{"compound": "monoclinic YScSi2O7", "space_group": "#5", "method": "rVV10", "mean electron mass [electron masses]": 1.82}
{"compound": "Si5GeN8", "space_group": "Pm", "system": "+4.5% biaxial strain in the (001) plane, other dimensions held", "method": "GFN1-xTB (tight binding)", "mean electron mass [electron masses]": 0.98}
{"compound": "RbF (rubidium fluoride)", "system": "2D sheet", "method": "r2SCAN meta-GGA", "mean electron mass [electron masses]": 0.85}
{"compound": "t-zirconium(IV) oxide", "method": "mBJ", "mean electron mass [electron masses]": 1.02}
{"compound": "orthorhombic Ba3B2As4", "space_group": "#19", "system": "under biaxial strain of -2% in the (010) plane", "method": "DFT (PBEsol)", "mean electron mass [electron masses]": 0.52}
{"compound": "monoclinic WMo2S6 (tungsten molybdenum sulfide)", "space_group": "#8", "system": "under biaxial strain of +1.5% in the (001) plane", "method": "vdW-DF2", "remark": "doubtful", "mean electron mass [electron masses]": 0.63}
{"compound": "half-Heusler TaFeSb", "system": "under biaxial strain of -0.5% in the (001) plane", "method": "DFT (PBEsol)", "remark": "doubtful", "mean electron mass [electron masses]": 0.33}
{"compound": "monoclinic GaAlO3", "space_group": "#12", "system": "under biaxial strain of -2% in the (001) plane", "method": "DFT (PBEsol)", "mean electron mass [electron masses]": 0.32}
{"compound": "InAlSe2", "space_group": "Cm", "system": "+2% uniaxial strain along [100], other dimensions held", "method": "PBE+D3(BJ)", "mean electron mass [electron masses]": 0.30}
{"compound": "GeSnO3", "space_group": "Amm2", "method": "LAK", "mean electron mass [electron masses]": 0.35}
{"compound": "orthorhombic Sc3TaO7 (scandium tantalum oxide)", "space_group": "#20", "system": "under biaxial strain of -1% in the (001) plane", "method": "DFT (PBE)", "mean electron mass [electron masses]": 1.44}
{"compound": "orthorhombic Pb2ScNbO6 (PSN)", "space_group": "#38", "method": "RPBE", "mean electron mass [electron masses]": 0.73}
{"compound": "orthorhombic In2ClI", "space_group": "#38", "method": "LDA (VWN)", "mean electron mass [electron masses]": 0.25}
{"compound": "MgSiAs2", "space_group": "Pna21", "method": "PBEsol+D3(BJ)", "mean electron mass [electron masses]": 0.37}
{"compound": "Bi4SeTe5", "system": "2D sheet, -1% uniaxial strain along the shortest lattice vector", "method": "DFT (PBE)", "mean electron mass [electron masses]": 0.10}
{"compound": "orthorhombic GeSi2O6", "space_group": "#21", "method": "DFT (PBEsol)", "mean electron mass [electron masses]": 0.54}